First-principles data

According to transition-state theory on rev-vdW-DF2//r2SCAN+rVV10 (no better than guessing on published processes), the initial uptake of tetrakis(ethylmethylamido)hafnium after the inhibitor 3-hexyne (100 Pa; a full layer wherever it stays) on bare Cu(111) vs. a-SiO2 (4.1 OH/nm²) (partial pressure of the precursor: 10 Pa) (remark: this method missed its lab check on sticking probabilities; first steps on ideal surfaces, not a film's selectivity; one patch of a glass that a learned potential made; the slab has a lower form; this approach missed its lab check on selectivity; uptake on Cu(111) is rough; uptake on SiO2 may be too high) has a log10 of the uptake selectivity for Cu(111) over SiO2 (ratio of rates) at 150 °C of 0.0, a log10 of the uptake selectivity for Cu(111) over SiO2 (ratio of rates) at 250 °C of -16.6 and a log10 of the uptake selectivity for Cu(111) over SiO2 (ratio of rates) at 350 °C of -1.5.